First-principles data

Within RPBE, a single Au adatom on Cu(100) under 3% of biaxial tension (remark: not checked against measurements) is found to have a hopping diffusion barrier E_hop along the lowest-barrier direction of 0.509 eV and an exchange diffusion barrier with a surface atom of 0.619 eV.
Within GGA-PBEsol, a lone Au ad-atom on Al(110) (remark: the same calculation in r2SCAN+rVV10 missed its lab check on barriers) is found to have a hopping diffusion barrier E_hop along the lowest-barrier direction of 0.623 eV, a ΔE_hop, second easiest direction of 1.168 eV and an exchange diffusion barrier with a surface atom of 0.460 eV.
Within GGA-PBEsol, a lone Ag ad-atom on Mo(100) (remark: the same calculation in r2SCAN+rVV10 missed its lab check on barriers) is found to have a hopping diffusion barrier E_hop along the lowest-barrier direction of 0.469 eV.